| Formula | Symmetry | Case | Theory | Remark | Result |
|---|---|---|---|---|---|
| bare β-Ga2O3(010) | - | surface Ga atom (bonded to 3 O; 0.4 Å below the surface's top heavy atom; one of 4 alike) | r²SCAN on r²SCAN+rVV10 geometries | the surface is metastable, as it has a lower form | Bader charge on Ga in the ground state 1.80 e; net Bader charge of the core-ionized gallium atom, core-hole charge included 2.15 e |
| SrTiO3 (perovskite, 4 f.u.) with 1 Y-for-Ti and 1 Nb-for-Ti substitutions | - | most favorable arrangement found, cell and ions relaxed, space group P1, pseudo-cubic axes with a ≤ b ≤ c, monodomain fixed-strain response at 0 K | DFT-PBEsol | the same calculation in r2SCAN+rVV10 missed its lab check; the cell is polar, so this may be a frozen ferroelectric's response; omits the quantum motion that keeps real SrTiO3 non-polar | large-signal permittivity along c over ±1 MV/cm 49.2; induced polarization at 1 MV/cm in the stiffer direction along the c axis 3.84 μC cm⁻²; energy-storage density W at E = 1 MV/cm (E ∥ c, stiffer polarity) 1.87 J/cm³; polarization change ΔP from 0 to 1 MV/cm along the softer of the ±c directions 4.70 μC cm⁻²; volumetric energy density stored on charging to 1 MV/cm along c with the softer bias polarity 2.45 J/cm³ |
| amorphous In-Ga-Zn-O (In:Ga:Zn = 1:3:6) | - | O atom (bonded to 2 Ga and 1 Zn; 2.89 Å from the defect) at interstitial H (charge +1; as a hydroxyl; nearest metals Ga at 2.4 Å, Zn at 2.6 Å, Zn at 2.7 Å, Zn at 2.8 Å and Ga at 3.2 Å) | HSE06 on r²SCAN geometries | such values missed their lab check; a learned potential made the glass | C_Q (e²qQ/h) of ¹⁷O 5.46 MHz |
| reduced-density amorphous InGaZnO4 (ρ = 5.24 g cm⁻³) | - | Zn atom (bonded to 3 O; to 4 O without the defect; 2.60 Å from the defect) at interstitial H (charge -1; as a hydroxyl; nearest metals Ga at 2.3 Å, Zn at 2.6 Å, Ga at 2.7 Å, Ga at 3.0 Å and In at 3.6 Å) | DFT-r2SCAN | not checked against measurements; a learned potential made the glass; metals trap two of the electrons, and in HSE06 such forms are almost never as stable as charge +1; without the cell's charged background, about 0.2 eV higher per unit of positive charge; with the core hole its sign may differ | Zn 1s binding energy shift in the initial-state approximation, relative to the Zn mean in the pristine film 0.69 eV; defect-induced initial-state shift in the Zn 1s binding energy of the same atom 0.48 eV |
| nitrogen substituting for oxygen in amorphous indium gallium zinc oxide (In:Ga:Zn = 3:1:1) | - | O site originally coordinated by two Zn (1.91, 1.94 Å) and one In (2.10 Å), Fermi level at the CBM, referenced to ½N2 and ½O2 | DFT-r2SCAN | a learned potential made the glass; not checked against measurements, and a related check on crystals missed; one site in one model; may include the glass's own relaxation; includes a lasting rearrangement of the glass | energy required to form the defect in charge state +1 5.15 eV |
| amorphous Hf2Si2O5N2 | - | reaction Hf-N + H2O → Hf-OH + H-N of one molecule with one Hf-N bond, at one 2.17 Å bond picked as typical, with the attacked Hf bonded to 3 N and 5 O, and the leaving N to 1 Si and 3 Hf at angles of 90°, 109° and 125° to the bond | r²SCAN+rVV10 | a learned potential made the glass; other bonds change too | ZPE correction to the energy of the unreacted molecule next to the bond (relative to the free gas and bare glass) 0.10 eV |
| bixbyite indium oxide | Ia-3 | F(O)–N(O) center, charge 0, atom: N with 4 In at 2.12 to 2.17 Å, part of the defect | PBEsol ΔSCF on r²SCAN geometries | such values missed their lab check | N 1s XPS chemical shift vs. N on the O site (q = -1) 0.63 eV |
| Ca + Te system (two neutral atoms in free space) | - | lowest state found, referenced to the free atoms | scalar-relativistic CCSD(T) | not checked against measurements | interaction energy at a separation of 0.25 Å 10685.3 eV; interaction energy at a separation of 0.3 Å 6979.8 eV; interaction energy at a separation of 0.35 Å 4709.2 eV; interaction energy at a separation of 0.4 Å 3311.1 eV; interaction energy at a separation of 0.45 Å 2411.7 eV; interaction energy at a separation of 0.5 Å 1810.0 eV |
| fcc Rh(111)/rocksalt TiN(001)/fcc Rh(111) heterostructure with a TiN thickness of 6 atomic planes | - | written from the bottom layer up, lattice-matched with 16:11:16 surface cells, strains up to 1.6%, close-packed rows misoriented by 4° at the lower interface and 4° at the upper, upper lead a twin of the lower | LDA + Landauer transport | the same calculation in r2SCAN missed its lab check on sharp joins of pure metals; an idealized interface; its magnetic state is unsure | Sharvin-corrected specific resistance 3.80 fΩ m²; electron reflection coefficient R (mean) 89.4 %; ballistic Landauer conductance per unit area 0.2353 ×10¹⁵ S/m² |
| wet-etch reaction in which H3PO4 in water breaks the Si-Si bond of silicon modeled as a SiH2(SiH3)-SiH3 cluster | - | 3 additional explicit water molecules, 1 M etchant, direct pathway without adduct formation | PBE0-D3(BJ)/SMD//B3LYP-D4 | this method missed its lab check | Gibbs free energy barrier at 25 °C (largest rise from the reactants or any preceding minimum) 132.5 kJ mol⁻¹; lg(k/s⁻¹) per bond from Eyring theory at 25 °C and c(etchant) = 1 mol/L -10.4 |
| orthorhombic LuAl | Pbcm | structure optimized with r2SCAN, axes chosen so that b > a > c | DFT-HSE06 | - | ballistic conductance per unit area across the (001) plane 0.396 ×10¹⁵ S/m²; ballistic conductance per unit area across the (100) plane 0.236 ×10¹⁵ S/m²; ballistic conductance per unit area across the (010) plane 0.273 ×10¹⁵ S/m²; ballistic conductance per unit area across the (110) plane 0.256 ×10¹⁵ S/m²; ballistic conductance per unit area across the (101) plane 0.333 ×10¹⁵ S/m²; ballistic conductance per unit area across the (011) plane 0.369 ×10¹⁵ S/m² |
| single Ni atom on unsupported 1H-phase WSe2 monolayer with one substitutional O at an upper-face Se site | - | at the saddle point for penetration through the sheet | r²SCAN+rVV10 | - | vertical displacement from the sheet midplane, upward positive 0.00 angstrom; electrons lost by Ni according to Bader charge analysis 0.04 e; Hirshfeld spin population of Ni, N↑ − N↓ 0.00 Bohr magnetons; total spin magnetic moment 0 Bohr magnetons; closest Ni–W distance 2.23 angstrom; closest Ni–Se distance 2.48 angstrom |
| amorphous In-Ga oxide (In:Ga = 1:2) | - | In atom (bonded to 4 O and 1 H; to 5 O without the defect; 1.98 Å from the defect) at an O vacancy holding one H (charge +1; as H on metal; the missing O was bonded to 4 In; nearest metals In at 2.1 Å, In at 2.2 Å, In at 2.3 Å, Ga at 3.3 Å and In at 3.6 Å) | LAK on r²SCAN geometries | such values missed their lab check, which had only other elements; a learned potential made the glass | ¹¹⁵In quadrupolar coupling constant C_Q -365 MHz |
| gas-phase formation of SiCl2(CH3)2 and CH4 from SiCl(CH3)3 and HCl by protonolysis | - | - | ωB97X-D3(BJ) | - | ΔS‡(298 K, 1 bar) relative to separated reactants on the singlet surface -144.6 J/(mol K); ΔZPE‡ (singlet, relative to separated reactants) 6.9 kJ mol⁻¹ |
| α-cristobalite SiO2(101) slab bearing 4.9 single silanols (≡Si-OH) per square nanometer of surface | - | band of the bend of OH bonded to Si (mixed with the motion of the slab's own bonds; Si-O stretch of OH bonded to Si; 2 modes per cell) at the reacting site before the step O-H* + RuCp2 → O-Ru(C5H5)* + CpH, in-plane cell area of 1.6 nm² | rev-vdW-DF2 | not checked against measurements | surface-normal component of the infrared intensity per cell 11 km/mol |
| bare Ru(0001) | - | tricarbonyl(2,3-dimethylbutadiene)ruthenium adsorbed on a full inhibitor layer of acetic acid (bound by AcOH → C2H3O2* + ½ H2; 7.6 per nm²), less one molecule per cell,, 1.57 nm² cell | rev-vdW-DF2//r²SCAN+rVV10 | not checked against measurements | non-dissociative adsorption energy (negative if bound) -0.37 eV |
| gas-phase ion-pair formation e⁻ + Al(iPr)3 → Al(iPr)2⁺ + iPr⁻ + e⁻ | - | - | ωB97M-V//ωB97X-D3(BJ) | not checked against measurements | thermochemical threshold at 0 K 9.21 eV |
| gas-phase dissociative ionization e⁻ + ZnMe2(SMe2) → ZnMe(SMe2)⁺ + CH3 + 2 e⁻ | - | - | r²SCAN-D4//ωB97X-D3(BJ) | not checked against measurements | thermochemical threshold at 0 K 7.95 eV |
| t-phase Hf0.5Zr0.5O2 (space group P42/nmc) with 6.25 cation% Ge | - | coherent with the (111) plane of the polar phase at +3% biaxial strain, in its own most stable orientation, one SQS supercell (Hf15Zr15Ge2O64) | DFT (LDA) | not checked against measurements; the tetragonal cell is distorted, and is tetragonal only on average | mean electronic dielectric constant 5.24 |
| polar orthorhombic (Pca21) Hf0.5Zr0.5O2 with Lu on 12.5% of the cation sites and compensating vacancies on 3.12% of the O sites | - | stress-free, one quasi-random Hf14Zr14Lu4O62 cell, uniform polarization reversal with the polar and spacer layers swapping roles | DFT-r2SCAN | not checked against measurements | polarization switching barrier 39.2 meV per formula unit; relative energy of the reversed state (initial state = 0, dopants not redistributed) 34.9 meV per formula unit; c-axis spontaneous polarization, half the polarization change on switching 40.4 μC cm⁻² |
| the reaction CHCNH2* → CCNH2* + H* on Co(0001) | - | - | harmonic transition-state theory on r²SCAN+rVV10//rev-vdW-DF2 | the same calculation in rev-vdW-DF2 missed its lab check on barriers | log10(k1/s⁻¹), forward step, T = 200 °C 2.4; log10(k1/s⁻¹), forward step, T = 300 °C 4.4; log10(k1/s⁻¹), forward step, T = 400 °C 5.8; log10 of the reverse rate constant in s⁻¹ at 300 °C, per site at unit coverages 6.6; log10 of the reactive sticking probability at 300 °C 0.0 |
| magnesium oxide (MgO) | - | N(O) center, charge +2, spin 1/2, about C2v symmetry, nucleus: N with 1 O at 1.46 Å and 4 Mg at 1.98 to 2.33 Å, part of the defect and with the most spin | DFT-HSE06 | this charge is never the stable one | isotropic ¹⁴N hfcc 22.7 MHz; ¹⁴N dipolar HFCC A_dip (A∥ = A_iso + 2A_dip) 37.9 MHz; ¹⁴N NQCC -8.84 MHz; η_EFG 0.48; Voronoi spin population of the atom 0.725 electrons; spin-up minus spin-down s occupation in the atom's PAW sphere 0.018 electrons |
| hexagonal nickel nitride | - | r2SCAN-relaxed structure | HSE06 + Boltzmann transport with a constant mean free path | the same calculation in r2SCAN missed its lab check; so anisotropic that a polycrystal's value can lie far from the mean | 295 K Hall concentration (unsigned, from the mean Hall coefficient) 1.98 ×10²² cm⁻³; Hall mobility μH at 295 K per nanometer of mean free path 2.18 cm² V⁻¹ s⁻¹ |
| an isolated pair of neutral Mo and Re atoms | - | lowest electronic state found, relative to the separate atoms | scalar-relativistic Hartree-Fock | not checked against measurements | interaction energy at a separation of 0.8 Å 638.6 eV; interaction energy at a separation of 0.9 Å 378.4 eV; interaction energy at a separation of 1 Å 226.5 eV |
| gaseous Al(iBu)3 | - | name: triisobutylaluminium (TIBA) | ωB97M-V//ωB97X-D3(BJ) | - | energy change on structural relaxation of the cation after vertical ionization -0.86 eV |
| electron-induced cleavage of a free (CF3CO)2O molecule into neutral CF3C(O)OCO, the CF3⁺ fragment ion and 2 outgoing electrons | - | parent molecule: trifluoroacetic anhydride | r²SCAN-D4//ωB97X-D3(BJ) | - | thermochemical threshold at 0 K 12.60 eV |
| coherent, periodic (111) multilayer of perovskite-phase SrTiO3 and SrSnO3 | - | 2:2 cation layers per repeat, no external stress | r²SCAN+rVV10 | not checked against measurements | ΔEf w.r.t. 0.5 SrTiO3 + 0.5 SrSnO3 (both perovskite) 48.4 meV per formula unit |
| isolated slab with 7 metal-atom layers built from bulk P21/c HfO2 in the (001) orientation | - | pristine surface | one-shot HSE06 on r²SCAN+rVV10 orbitals and geometries | this method missed its lab check; the k-mesh can miss a band edge | E_vac − E_VBM(bulk) averaged over both surfaces 8.50 eV |
| benzene adsorbed on TiN(111), with a full layer of O in the places of the next N | - | undissociated, 1.08 molecules/nm² | r²SCAN+rVV10 | an idealized termination | net Bader charge of the adsorbate 0.05 e; work function shift upon adsorption -0.13 eV |
| transition state of the gas-phase reaction Hf(CH3O)3Cp + Si(NH2)4 → Hf(NHSi(NH2)3)(CH3O)3 + CpH | - | singlet path; second reactant: a molecular model of an amino group; surface modeled: silicon nitride | ωB97X-D3(BJ) | another of the model's groups binds in the highest saddle, which may lie too low | length of the forming H–C bond 1.32 angstrom; forming-bond H-C Mayer BO 0.58 |
| orthorhombic lutetium monosilicide (LuSi) | Cmcm | V(Lu) center | DFT-r2SCAN | - | Ω_rel (supercell size: 96 sites) -1.7 Å^3 |
| bare Cu(111) surface versus a methylated amorphous SiO2 surface used to model SiOCH, with 2.8 Si-CH3 and 1.4 OH per nm² | - | initial uptake of bis(cyclopentadienyl)ruthenium after the inhibitor acetylacetone (enol) (100 Pa; a full layer wherever it stays), precursor partial pressure 10 Pa | transition-state theory on optB88-vdW//r²SCAN+rVV10 (no better than guessing on published processes) | r2SCAN+rVV10 missed its lab check on sticking probabilities; first steps on ideal surfaces, not a film's selectivity; one patch of a glass that a learned potential made; the slab may have a lower form; this approach missed its lab check on selectivity; uptake on Cu(111) is rough; uptake on SiOCH may be too low | log10 of the uptake rate ratio of Cu(111) to SiOCH at 150 °C 11.2; log10 of the uptake rate ratio of Cu(111) to SiOCH at 250 °C 8.3; log10 of the uptake rate ratio of Cu(111) to SiOCH at 350 °C 6.5 |